{"formula": "amorphous SiO2 of ordinary density, built by bond switching", "case": "one H2O molecule, at one cell's bottleneck, centred 2.47 Å from the nearest atom of the undisturbed glass, closest contact H to O 1.75 Å", "xc": "r2SCAN on r2SCAN+rVV10 geometries", "remark": "not checked against measurements; the glass is a bond-switching model; a lower path may be missing", "permeation activation energy EP (maximum along the most favorable pathway through the glass, measured from the free gas) [eV]": 0.07, "diffusion activation energy ED (maximum along the most favourable pathway through the glass, measured from the most stable site) [eV]": 0.42}